{"formula": "a C vacancy near the interface of SiO2 on 4H-SiC(11-20)", "case": "5.3 Å into the 4H-SiC from interface 1, at a site bonded to 4 Si", "xc": "HSE", "remark": "one site in one model; a metastable level; this method missed its lab check", "Franck–Condon level for 0 → -1 above the valence band top of 4H-SiC [eV]": 3.32, "lattice relaxation energy following the vertical 0 → -1 transition [eV]": 0.50, "Franck–Condon level for -1 → 0 above the valence band top of 4H-SiC [eV]": 2.23, "lattice relaxation energy following the vertical -1 → 0 transition [eV]": 0.59, "mass-weighted atomic displacement on charge capture or emission, ΔQ (0/-1) [amu^½ Å]": 2.3}